r²SCAN gives an O atom (neighbours Ga at 1.85 Å (which has 4 O), Ga at 1.86 Å (3 O), Zn at 1.98 Å (4 O); 2.42 Å from the defect) at an O vacancy (charge +1; the missing O was bonded to 2 Ga and 2 Zn; nearest metals Ga at 1.6 Å, Zn at 1.9 Å, Zn at 2.4 Å, Ga at 2.4 Å and Zn at 3.5 Å) in amorphous InGaZnO4 (remark: a learned potential made the glass; this form is never the stable one in HSE06) an atomic s spin population ρ<sub>s</sub> in the PAW sphere of 0.005 electrons and a p component of the local spin magnetization in the PAW sphere of 0.052 electrons.